Q: What does r2SCAN meta-GGA give for Nb5Ru4B (I4/mmm) (remark: the magnetic order is undecided)?
A: The magnetic moment is 0.0 μB per atom.

Q: What does r2SCAN+rVV10 give for monoclinic Mn5PtAs2 (P2_1/m)?
A: The magnetic moment is 0.0 μB per atom.

Task: estimate the r2SCAN meta-GGA result for orthorhombic Co2Ni (Immm).
Answer: magnetic moment 1.4 μB per atom

Task: estimate the DFT (PBEsol) result for MnSi2P4 (Cm).
Answer: magnetic moment 0.1 μB per atom

Task: estimate the r2SCAN+rVV10 result for tetragonal MgGeAs2 (magnesium germanium arsenide) (P4_12_12).
Answer: magnetic moment 0.0 μB per atom

Q: What does r2SCAN+U give for monoclinic RbCrV2O7 (P2/c) (remark: the magnetic order is undecided)?
A: The magnetic moment is 0.3 μB per atom.

Task: estimate the r2SCAN meta-GGA result for MgCoCu (P-4m2).
Answer: magnetic moment 0.5 μB per atom

Task: estimate the r2SCAN+rVV10 result for orthorhombic IrSF (Pnma).
Answer: magnetic moment 0.0 μB per atom

Task: estimate the r2SCAN meta-GGA result for Th2Mn2In (Cmmm).
Answer: magnetic moment 1.3 μB per atom

Task: estimate the r2SCAN meta-GGA result for tetragonal LaZnO2 (P4/mmm).
Answer: magnetic moment 0.0 μB per atom

Task: estimate the r2SCAN+U result for monoclinic Cr2WO5 (C2/c).
Answer: magnetic moment 0.0 μB per atom

Task: estimate the r2SCAN meta-GGA result for triclinic La3CuO5 (P-1).
Answer: magnetic moment 0.0 μB per atom

Task: estimate the r2SCAN meta-GGA result for cubic Cu3In (Pm-3m).
Answer: magnetic moment 0.0 μB per atom

Q: What does r2SCAN meta-GGA give for orthorhombic ScCoB4 (Pbam)?
A: The magnetic moment is 0.0 μB per atom.

Q: What does r2SCAN+rVV10 give for orthorhombic Ba2Mg3O5 (Pmmn)?
A: The magnetic moment is 0.0 μB per atom.

Task: estimate the r2SCAN+rVV10 result for orthorhombic BBi (boron bismuthide) (Cmme).
Answer: magnetic moment 0.0 μB per atom